Simulation summary

At the r²SCAN level, intermetallic LaGa₆ (space group P4/nbm) shows a smallest gallium–gallium separation d_min of 2.45 Å and a La–Ga nearest-neighbor distance of 3.28 Å. According to r²SCAN, the vanadium cobalt boride V₂Co₃B₂ (space group Cmmm) has a smallest boron–boron separation d_min of 1.74 Å, a Co–B nearest-neighbor distance of 2.17 Å, a V–B nearest-neighbor distance of 2.22 Å and a smallest cobalt–cobalt separation d_min of 2.44 Å. At the r²SCAN level, Zr2Fe5B4 (space group Fmmm) shows a Fe–B nearest-neighbor distance of 1.97 Å and a Zr–B nearest-neighbor distance of 2.60 Å. At the r²SCAN level, Y5TiAs6 (space group C2/m) shows a Ti–As nearest-neighbor distance of 2.72 Å and an Y–As nearest-neighbor distance of 2.86 Å. At the r²SCAN level, the radium silver americium sulfide Ra₂Ag₅AmS₆ (space group C2/m) shows an Ag–S nearest-neighbor distance of 2.40 Å, an Am–S nearest-neighbor distance of 2.83 Å and a Ra–S nearest-neighbor distance of 3.26 Å. According to r²SCAN, the calcium nickel zinc germanide CaNiZnGe₂ (space group I4̄m2) has a Ni–Ge nearest-neighbor distance of 2.44 Å, a Zn–Ge nearest-neighbor distance of 2.44 Å and a Ca–Ge nearest-neighbor distance of 3.15 Å. At the r2SCAN+rVV10 level, the potassium lanthanum chloride K₃LaCl₆ (space group P2₁/c) shows a La–Cl nearest-neighbor distance of 2.78 Å and a K–Cl nearest-neighbor distance of 3.02 Å. At the r2SCAN+rVV10 level, the potassium silver titanium selenide KAgTiSe₃ (space group P2₁/m) shows a Ti–Se nearest-neighbor distance of 2.52 Å, an Ag–Se nearest-neighbor distance of 2.55 Å and a K–Se nearest-neighbor distance of 3.25 Å. According to r²SCAN, the calcium nickel phosphide Ca₃NiP₂ (space group Pnma) has a Ni–P nearest-neighbor distance of 2.36 Å, a Ca–Ni nearest-neighbor distance of 2.81 Å and a Ca–P nearest-neighbor distance of 2.87 Å. At the r²SCAN level, intermetallic Ba₂SrIn (space group P4mm) shows a Sr–In nearest-neighbor distance of 3.49 Å, a Ba–In nearest-neighbor distance of 3.68 Å and a smallest barium–barium separation d_min of 4.17 Å. According to r2SCAN+rVV10, the potassium calcium tin telluride K₂CaSnTe₄ (space group I4̄2m) has a Sn–Te nearest-neighbor distance of 2.78 Å, a Ca–Te nearest-neighbor distance of 3.10 Å and a K–Te nearest-neighbor distance of 3.54 Å. At the r2SCAN+rVV10 level, the rubidium gold bromide RbAuBr₃ (space group C2/m) shows an Au–Br nearest-neighbor distance of 2.44 Å and a Rb–Br nearest-neighbor distance of 3.47 Å. According to r²SCAN, ScFe6Al6 (space group Immm) has a smallest iron–iron separation d_min of 2.46 Å, a Fe–Al nearest-neighbor distance of 2.51 Å and a Sc–Al nearest-neighbor distance of 2.83 Å. According to r²SCAN, Mn2Pt3Zn (space group P4/mmm) has a Pt–Zn nearest-neighbor distance of 2.66 Å and a Mn–Pt nearest-neighbor distance of 2.70 Å. According to r²SCAN, intermetallic Y₃Ni₂Zn₉ (space group Immm) has a smallest zinc–zinc separation d_min of 2.48 Å, a Ni–Zn nearest-neighbor distance of 2.50 Å, an Y–Ni nearest-neighbor distance of 2.94 Å and an Y–Zn nearest-neighbor distance of 2.94 Å. According to r2SCAN+rVV10, Tl₂YP₂S₇ (space group C2/c) has a P–S nearest-neighbor distance of 2.00 Å, an Y–S nearest-neighbor distance of 2.77 Å and a Tl–S nearest-neighbor distance of 3.09 Å.